First-principles data

According to RPBE//rev-vdW-DF2, *CH3O → *HCHO + *H on Al3Ta(110) (Al-terminated) has a forward barrier E_a,fwd, referenced to the adsorbed reactant of 2.13 eV. According to rev-vdW-DF2, cyclo[C(C)CHCHCHCHCH]* → CHCHCHCHCHCC* on Mo(110) (remark: this method missed its lab check) has a forward barrier E_a,fwd, referenced to the adsorbed reactant of 0.76 eV. At the RPBE//rev-vdW-DF2 level, the loss of one H atom from adsorbed CH3CH(CH)NC(CH3)O to the Co(0001) surface, leaving CH3CH(C)NC(CH3)O* and H* shows a forward barrier E_a,fwd, referenced to the adsorbed reactant of 0.51 eV. According to optB88-vdW//rev-vdW-DF2, *C2H5 → *C2H4 + *H on the Al/Rh-terminated RhAl(110) facet (remark: the same calculation in rev-vdW-DF2 missed its lab check) has a forward barrier E_a,fwd, referenced to the adsorbed reactant of 0.60 eV.